Calculated properties

[BEEF-vdW] Ga2GeS (space group #122): volume per atom = 23.5 A^3/atom